[DFT (r2SCAN)] PdCu (space group R-3m), at 9 GPa: optical reflectivity at a wavelength of 589 nm = 66.19 %, refractive index at a wavelength of 589 nm = 2.154, optical constant k at λ = 589 nm = 3.942, refractive index at a wavelength of 193 nm = 1.125, optical constant k at λ = 193 nm = 1.670
[SG4] δ-NbNi₃, -3% [100] uniaxial strain: average DOS within approximately ±0.2 eV of the Fermi level = 0.643 states/eV per atom, total energy per atom referenced to zero strain = 11.29 meV per atom, longitudinal stress in uniaxial tension (+) or compression (−) = -9.670 GPa
[SCAN+rVV10] Ir2Ni4Al2C (space group P4/mmm): average DOS within approximately ±0.2 eV of the Fermi level = 0.232 states/eV per atom
[DFT (r2SCAN)] Hf5 In4 Ir1 (space group P4/mmm): crystallographic density D_x = 12.53 g/cm^3, mean nearest-neighbour (NN) spacing = 2.995 Å, unit cell dimension a = 3.072 Å, lattice constant c = 21.68 Å, average Hf-site bond length (first coordination sphere) = 3.053 Å
[AM05] ordered Si₀.₅Ge₀.₅ (space group I-4m2): heat of formation = 0.22 eV/atom
[DFT (LDA)] Bi5 Cu4 Y2 (space group I4/mmm): average DOS within approximately ±0.4 eV of the Fermi level = 0.340 states/eV per atom
[DFT-PBEsol] Fe2PtNi5 (space group Cmmm), +1% biaxial strain in the (001) plane: computed bandgap = 0.00 eV
[DFT (r2SCAN)] Mg2 O4 Ti1 (space group Imma), under biaxial strain of -2.4% in the (010) plane: cell volume per atom = 10.3 Å^3/atom
[DFT (LDA)] Br4 K2 Mn1 (space group I4/mmm) (remark: not the ground state; doubtful: it includes the strain energy of another functional's geometry): heat of formation = -1.43 eV/atom
[DFT-PBEsol] Ni7 Pt3 (space group Amm2): net magnetization = 0.56 μB per atom
[BEEF-vdW] Co2 Ni3 Pd3 (space group P2/m), +2% [010] uniaxial strain: computed bandgap = 0.00 eV
[HISS] C2 Hf1 N2 W3 (space group R-3m), keeping the HfTi₃C₂N₂ lattice: average DOS within approximately ±0.2 eV of the Fermi level = 0.406 states/eV per atom
[hybrid DFT (HSE06)] Ba2 Cu1 In1 O3 S1 (space group P4/nmm), [110]–[001] shear strain: +1.5% (remark: doubtful: the cells may differ in a second way, such as a distortion that only some of them made, so their differences needn't come from the stated change): computed bandgap = 1.71 eV
[hybrid DFT (HSE06)] Cd3 Mg1 S6 Zn2 (space group Cm): computed bandgap = 2.70 eV
[MACE-MPA-0 (machine-learned potential)] Cr2 N5 Ru2 V1 (space group R3m) (remark: without LO-TO splitting): ω_max(Γ) = 470 cm^-1
[DFT-PBEsol] Nb2Co3Al3 (space group P4mm), +2.25% uniaxial strain along [110]: average DOS within approximately ±0.2 eV of the Fermi level = 0.708 states/eV per atom, total energy per atom referenced to zero strain = 5.174 meV per atom, longitudinal stress in uniaxial tension (+) or compression (−) = 5.596 GPa
[DFT-PBEsol] Hf3 S4 Se4 W1 (space group Cm), Cm-type order, 33% pairs of dissimilar atoms: heat of formation = -1.18 eV/atom
[SevenNet-0 (machine-learned potential)] In3 Pt2 (space group P-3m1), -2% [11-20] uniaxial strain: cell volume per atom = 20.8 Å^3/atom
[HSE06+D3] C1 Se2 (space group P4₂/mnm), pressure: 0.5 GPa: computed min. direct gap = 2.966 eV, c11 = 5.82 GPa, c12 = 6.23 GPa, c13 = 4.51 GPa, c33 = 7.22 GPa, c44 = 1.79 GPa
[HSE06+BSE] O2 S1 (space group Aea2), +1.6% [100] uniaxial strain: binding energy of the lowest Q = 0 exciton = 4.144 eV, spectral position of the lowest-energy bright exciton = 3.659 eV, strong-absorption onset (α = 10 μm⁻¹) = 3.622 eV
[DFT-PBEsol] Ba1 Ge2 Pd1 Si1 (space group I4mm), under biaxial strain of +2.25% in the (001) plane: average DOS within approximately ±0.2 eV of the Fermi level = 0.382 states/eV per atom, total energy per atom referenced to zero strain = 8.834 meV per atom, average in-plane normal stress (+ tensile, − compressive) = 3.029 GPa
[WC] ecandrewsite (ZnTiO₃): computed min. direct gap = 3.074 eV; vs expt.: band gap 3.1 eV
[hybrid DFT (HSE06)] Ge1 Se2 (space group P4₁2₁2), [100]–[001] shear strain: +4.5%: strong-absorption onset (α = 10 μm⁻¹) = 2.687 eV, optical reflectivity at a wavelength of 589 nm = 25.16 %, refractive index at a wavelength of 589 nm = 3.013, optical constant k at λ = 589 nm = 0.000, refractive index at a wavelength of 193 nm = 1.995, optical constant k at λ = 193 nm = 1.784; vs expt.: unstrained Ge1 Se2 (phase not stated): refractive index 2.83 (at 589 nm, middle principal value)
[HSE12s] C₈H₁₈N₂Se₄ (space group C2/m), keeping the C₈H₁₈N₂S₄ lattice: computed bandgap = 2.17 eV
[DFT (LDA)] Ca2 O4 Ta1 (space group I4/mmm): average DOS within approximately ±0.2 eV of the Fermi level = 0.348 states/eV per atom
[PET-OMat-S (machine-learned potential)] Al2 Se1 Te1 Zr2 (space group P4mm), under biaxial strain of -1% in the (110) plane: total energy per atom referenced to zero strain = 0.531 meV per atom, average in-plane normal stress (+ tensile, − compressive) = -0.413 GPa
[PET-OMat-S (machine-learned potential)] Al3 Co2 Nb3 (space group P-62m): Voigt–Reuss–Hill shear modulus = 41.83 GPa, isotropic Young's modulus in the Voigt–Reuss–Hill (VRH) scheme = 115.1 GPa, c11 = 229.9 GPa, c12 = 97.08 GPa, c13 = 140.3 GPa, c33 = 177.9 GPa
[hybrid DFT (HSE06)] Au3 Hf1 Na1 Te4 (space group P-43m), under biaxial strain of +2.4% in the (001) plane: computed min. direct gap = 1.592 eV, directionally averaged hole effective mass (harmonic mean) = 0.360 m0, total energy per atom referenced to zero strain = 5.814 meV per atom, average in-plane normal stress (+ tensile, − compressive) = 1.147 GPa
[DFT (r2SCAN)] Au4B (space group R-3m) (remark: doubtful): lattice constant c = 15.35 Å
[hybrid DFT (HSE06)] Al9Ga3N2 (space group P-3m1): heat of formation = -0.05 eV/atom
[MACE-MPA-0 (machine-learned potential)] ordered Sr₀.₅Ca₀.₅O (space group P-3m1), P-3m1-type order, 38% pairs of dissimilar atoms: heat of formation = -2.85 eV/atom
[DFT (r2SCAN)] As1 La1 Pd1 Rh1 Sb1 (space group P4/nmm), under biaxial strain of -1.5% in the (001) plane (remark: doubtful): average DOS within approximately ±0.2 eV of the Fermi level = 0.397 states/eV per atom